Computed values

Within DFT-HSE06, Mn on Ga's site in luzonite Ga3AlAs4 (P-43m) (an ordered alloy, with the pure elements as reservoirs) (remark: a hybrid suits this metal reservoir poorly; not checked against measurements) is found to have an E_form (EF at midgap) of -0.02 eV, an energetically most favorable charge state, Fermi level halfway between VBM and CBM of -1 e and a ΔEf(q = -1) with the Fermi energy at the VBM of 0.82 eV. Within PBEsol on r²SCAN+rVV10 geometries, a shorted FeCAP made of (001)-oriented Pca21 ZrO2 and (111)-oriented, titanium-terminated TiN electrodes (8 cation planes thick, rock-salt TiN strained to fit the film, abrupt single-domain model, polarization counted from cubic fluorite, with 1/2 H added for each outermost cation at its top interface) (remark: not checked against measurements; a band edge is near the Fermi level in r2SCAN+rVV10, so carriers may spill into the film; electrons in the film probably pin an interface's barrier) is found to have an average electron barrier of the two contacts, poled up minus poled down of 0.21 eV. Within r²SCAN molecular dynamics, the recoil ejection of OH from the surface of hydroxylated α-Al2O3(0001), with 5.1 terminal OH and 5.1 bridging OH per nm² (kick along the outward normal to the group OH as a whole, which has 1 O-Al bond to the surface and whose O lies 0.61 Å below the highest atom, 1.37 nm² cell at 0 K, one trajectory after a recoil of 6.835 eV) is found to have a peak restoring force on the OH group of 4.29 eV/Å, an upward displacement of the OH at maximum restoring force of 0.53 angstrom, a polar emission angle of OH on clearing the surface of 1 degrees, a translational kinetic energy of OH parallel to the surface at the moment of escape of 0.00 eV, a rotational and vibrational kinetic energy of OH on leaving the surface of 0.01 eV and a total kinetic energy of the slab atoms at the moment the OH comes clear of 0.28 eV. Within DFT-r2SCAN, an extra Ni atom in hydrogenated amorphous silicon carbonitride (SiCN:H) with 21% H (charge +1, mean over cells) (remark: the glass is a bond-switching model; the guest binds to a flaw of the glass in some cells) is found to have a Bader charge on the nickel (Ni) atom before migration of 0.32 e, a net spin moment at the start of migration of 1 Bohr magnetons, a d_min(Ni–X), X = any atom, migration initial state of 1.76 angstrom and a strain energy of the glass in the initial state of migration of 1.10 eV. An In atom (bonded to 4 O; to 5 O without the defect; 2.21 Å from the defect) at an O vacancy (charge 0; the missing O was bonded to 3 In; nearest metals In at 1.4 Å, In at 2.1 Å, In at 2.2 Å, Ga at 3.1 Å and Zn at 3.3 Å) in amorphous In-Ga-Zn oxide (In:Ga:Zn = 2:3:1) was studied in LAK on r²SCAN geometries (remark: such values missed their lab check, which had only other elements; a learned potential made the glass), where its ¹¹⁵In quadrupole coupling C_Q (eQV_zz/h) equals 119 MHz. The reaction Ba* + pyridine(g) → Ba(py)* (py = pyridine) at a top Ba atom (originally bonded to 7 F) on BaF2(111) (1.48 nm² cell) was studied in r²SCAN+rVV10 (remark: not checked against measurements), where its energy change on ligand uptake equals -0.56 eV. Ag at the Rh(111)/3C-SiC(111) coincidence interface with Si-terminated SiC (one solute atom per 0.75 nm², matched at 4:3 surface cells, rotated by 30°, SiC strained by 0.7% and 0.7%) was studied in RPBE (remark: the same calculation in r2SCAN missed its lab check; an idealized interface, with no sites tried inside the SiC; the conductor would break within itself first; includes a transfer of charge that parted faces wouldn't have), where its ΔW_sep per solute atom (Rice-Wang), solute on the SiC fracture surface, negative for embrittlement equals -1.00 eV. A Cl_C-As_Si pair in 4H-carborundum (in its lowest form at each charge) was studied in DFT-HSE06 (remark: not checked against measurements), where its lowest eigenvalue of the elastic dipole tensor in charge state 0 (positive for lattice expansion) equals 20.9 eV, its intermediate eigenvalue of the elastic dipole tensor in charge state 0 (positive for lattice expansion) equals 25.2 eV and its largest principal value of the elastic dipole tensor in charge state 0 (positive for lattice expansion) equals 26.5 eV. a single Zn adatom on Cu(100) was studied in transition-state theory on RPBE with r²SCAN+rVV10's prefactor (remark: the same calculation in r2SCAN+rVV10 missed its lab check on barriers; the prefactor is assumed, and may be tenfold off), where its rate per path of the adatom exchange mechanism with a surface-layer atom at 25 °C equals 0.44 s⁻¹, its rate per path of the adatom exchange mechanism with a surface-layer atom at 100 °C equals 170 s⁻¹, its rate per path of the adatom exchange mechanism with a surface-layer atom at 250 °C equals 160000 s⁻¹ and its rate per path of the adatom exchange mechanism with a surface-layer atom at 400 °C equals 7e+06 s⁻¹. A Hf atom (bonded to 4 O at 1.94 to 2.16 Å and 1 N at 2.02 Å; 2.0 Å from the defect's centre; 2.9 Å into the monoclinic HfO2(001) from the electrode's outer plane) at an O vacancy (2.0 Å into the monoclinic HfO2(001) from the electrode's outer plane) in a stack of TaN(001)/m-HfO2(001)/TaN(001) stack was studied in r²SCAN ΔSCF (remark: atoms' shifts narrowly missed their lab check; one small model of the interface; the stack has a lower, rebuilt form; atoms move off their sites; a final state screened by an electron from the metal, up to 1 eV under the poorly screened one; the oxide's binding energies are probably too high), where its offset of the solid's Fermi-referenced Hf 4f binding energy from the vacuum-referenced Hf 4f ionization energy of gaseous HfF4 equals -8.95 eV. wurtzite-structure ZnO with 25% of its cation sites occupied by Ca ((0001) film at +2% biaxial strain, one quasi-random Zn36Ca12O48 cell, uniform polarization reversal through the layered hexagonal structure) was studied in r²SCAN+rVV10 (remark: this method missed its lab check; real films switch at far lower fields), where its forward intrinsic coercive field (maximum-slope estimate from the switching path) equals 13.8 MV/cm and its Ec (intrinsic, max. path slope, backward) equals 13.3 MV/cm. the reaction CHC(O)CHCC* → CCCHC(C)O* + H* on Rh(100) was studied in r²SCAN+rVV10//rev-vdW-DF2 (remark: not checked against measurements), where its ΔE_rxn (species adsorbed separately) equals -0.01 eV. Sn on C's site next to a vacancy of C in C (Fd-3m) (net spin 2 μB at charge 0 and 1 μB at charge -1) was studied in DD-r²SCAN (remark: such values missed their lab check), where its vertical photoluminescence energy for electron capture at charge 0 equals 3.14 eV, its optical ionization energy (vertical) for electron detrapping from charge -1 equals 3.22 eV, its photon energy of vertical emission on hole capture at charge -1, if radiative equals 2.36 eV and its vertical photoionization energy for hole emission from charge state 0 equals 2.45 eV. The recoil ejection of Cl from the surface of monoclinic HfO2(-111), bare before 0.8 nm⁻² of HCl was added (kick along the outward normal to the Cl atom, which has 3 Cl-Hf bonds to the surface and is outermost, 1.31 nm² cell at 0 K) was studied in r²SCAN+rVV10 on r²SCAN geometries (remark: not checked against measurements), where its frozen-geometry removal energy E_rem of neutral Cl equals 5.63 eV. An O atom (bonded to 2 In and 2 Zn at 1.97 to 2.25 Å) in amorphous In-Zn oxide (In:Zn = 1:2) (defect-free, quenched sample 5) was studied in LAK on r²SCAN geometries (remark: such values missed their lab check; a learned potential made the glass), where its ¹⁷O quadrupole coupling C_Q (eQV_zz/h) equals 1.58 MHz. Within DD-PBE0 on HSE06 geometries, a Sn_Si-P_Si pair in α-quartz silicon(IV) oxide (P3_221, trigonal) (charge 0, spin 1/2, about C1 symmetry, nucleus: Sn with 4 O at 1.96 to 2.17 Å, part of the defect and with the most spin) is found to have a net spin within the atom's Voronoi cell of 0.495 electrons.